{"formula": "CuK4P2", "sg": "R-3m", "xc": "r²SCAN", "net spin moment [μ_B/atom]": 0.14}
{"formula": "InFe4Ti", "sg": "F-43m", "case": "(111) in-plane biaxial strain of +1.6%", "xc": "r²SCAN", "remark": "doubtful", "net spin moment [μ_B/atom]": 1.32}
{"formula": "GaMnCu2", "sg": "Fm-3m", "xc": "r²SCAN", "net spin moment [μ_B/atom]": 0.98}
{"formula": "Co2MnCrZr2", "sg": "Cmcm", "xc": "DFT-LDA", "net spin moment [μ_B/atom]": 0.19}
{"formula": "nickel carbodiimide", "sg": "Cmcm", "xc": "MS1", "net spin moment [μ_B/atom]": 0.00}
{"formula": "Hf2CrMn", "sg": "Fm-3m", "xc": "WC", "net spin moment [μ_B/atom]": 0.65}
{"formula": "Mn3CeB2", "sg": "P6/mmm", "xc": "DFT-LDA", "net spin moment [μ_B/atom]": 0.62}
{"formula": "barium nickelate", "sg": "Pm-3m", "xc": "GGA-PBEsol", "net spin moment [μ_B/atom]": 0.27}
{"formula": "Cu7Co5", "sg": "Cmmm", "xc": "r²SCAN", "net spin moment [μ_B/atom]": 0.77}
{"formula": "MnRb2Cl6", "sg": "Fm-3m", "case": "uudd state", "xc": "GGA-PBEsol", "net spin moment [μ_B/atom]": 0.00}
{"formula": "Sn2IrU", "sg": "Immm", "xc": "DFT-LDA", "net spin moment [μ_B/atom]": 0.55}
{"formula": "Mn3CrS6", "sg": "R-3", "xc": "N12", "net spin moment [μ_B/atom]": 0.50}